GGA-PBEsol run on Y2ScAlN4 (space group #160), (11-20) surface, 8.1-Å-thick slab finished: E_vac − E_CBM = 2.6 eV
HSE06@PBE run on Si5GeP6, 2D sheet (remark: doubtful: the result may have an error that comes from the set-up or the analysis) finished: E_vac − E_CBM = 3.7 eV